First-principles data

NaSrAgC4 [Cmcm] | DFT-r2SCAN | magnetic moment: 0.00 μB per atom
monoclinic Mn2CoO6 [C2/m, no. 12] | r²SCAN+U | magnetic moment: 0.00 μB per atom
tetragonal Re2SiAs2 [P-4c2, no. 116] | r²SCAN+rVV10 | magnetic moment: 0.00 μB per atom
monoclinic FeHfP2O8 [C2/m, no. 12] | r²SCAN+U | magnetic moment: 0.33 μB per atom
triclinic RhCo3Sr4O12 [P1, no. 1] | r²SCAN+U (remark: the magnetic order is undecided) | magnetic moment: 0.40 μB per atom
orthorhombic Mn3Cs2Te4 [Ibam, no. 72] | DFT-r2SCAN | magnetic moment: 0.00 μB per atom
OH3F [R3m] | DFT-PBE | magnetic moment: 0.00 μB per atom
Ni(NH3)2Cl2 [C2/m] | r²SCAN+rVV10 | magnetic moment: 0.00 μB per atom
cubic AuHfSc [F-43m, no. 216] | DFT-PBE | magnetic moment: 0.00 μB per atom
rhombohedral potassium metaarsenate [R-3, no. 148] | DFT-r2SCAN | magnetic moment: 0.00 μB per atom
monoclinic CuMn2Ge2O10H4 [P21/c, no. 14] | PBE0 | magnetic moment: 0.00 μB per atom
monoclinic WNb3LaO12 [Pm, no. 6] | DFT-r2SCAN | magnetic moment: 0.00 μB per atom
beta-silver orthovanadate | DFT-r2SCAN | magnetic moment: 0.00 μB per atom
tetragonal Au3Ca5 [I4/mcm, no. 140] | DFT-PBE | magnetic moment: 0.00 μB per atom
orthorhombic PdAg2O2 [Immm, no. 71] | DFT-HSE06 | magnetic moment: 0.00 μB per atom
rhombohedral CuK4CsSb2 [R-3m, no. 166] | r²SCAN+rVV10 | magnetic moment: 0.00 μB per atom